Calculated properties

crystal, space group, case, functional, remark, result
RhPdNiAl, "F4̄3m, No. 216", "Zn_Ni, 1 in every 8 substituted", HSE06 hybrid DFT, "doubtful: the run may have ended in a false, metastable or unconverged electronic or spin state", electronic DOS in a window of about ±0.4 eV centered on the Fermi energy 0.251 states/eV per atom; spin polarization near EF -38.05 %; total magnetization of the cell 7.646 μB; largest local spin magnetic moment μ_spin 1.181 μB
Ca₃EuBi₂Sb₄, "Cm, No. 8", -, HSE06 hybrid DFT, -, electronic DOS in a window of about ±0.4 eV centered on the Fermi energy 0.344 states/eV per atom; spin polarization near EF 4.88 %; largest local spin magnetic moment μ_spin 6.699 μB
HfCo4Ge6, I-42m, -, GGA-PBEsol, -, electronic DOS in a window of about ±0.4 eV centered on the Fermi energy 0.524 states/eV per atom
WPt₈, "I4/mmm, No. 139", "Ag_Pt (next to 10 Pt and 2 W), 1 in every 24 substituted", WC, -, electronic DOS in a window of about ±0.4 eV centered on the Fermi energy 0.778 states/eV per atom
niobium oxide triiodide, "C2, No. 5", "Zr_Nb, 1 in every 6 substituted", rVV10, -, theoretical maximum bandgap in the neighbourhood of the Fermi energy 0.640 eV; theoretical HOMO-LUMO gap 0.000 eV
Nb₂WMoSe₈, "P3m1, No. 156", "Cr_Nb (site 1 of 2), 1 in every 8 substituted", HSE06 hybrid DFT, -, total magnetization of the cell 0.976 μB; largest local spin magnetic moment μ_spin 2.927 μB
Hf₂Sb, "I4/mmm, No. 139", -, GGA-PBEsol, -, atomic volume 21.1 Å^3/atom
(112̄0)-oriented CaZnPH surface, "P6₃mc, No. 186", 7.9 Å thick, HISS, doubtful: it includes the strain energy of another functional's geometry, specific surface energy 0.78 J/m^2
(101)-oriented Ti₅In₄Al surface, "P4/mmm, No. 123", 8.7 Å thick, GGA-PBEsol, -, work function Φ 3.76 eV
Ir₂InGa, "P4/mmm, No. 123", -, HSE06 hybrid DFT, doubtful: it includes the strain energy of another functional's geometry, heat of formation -0.41 eV per atom
Ta₄FeCo, "I422, No. 97", "neutral V_Co, simulation box of 24 atoms", r2SCAN meta-GGA, -, electronic DOS in a window of about ±0.4 eV centered on the Fermi energy 1.035 states/eV per atom
(100)-oriented NiAuSn₆ surface, "C2/m, No. 12", 9.4 Å thick, optPBE-vdW, -, theoretical band gap 0.00 eV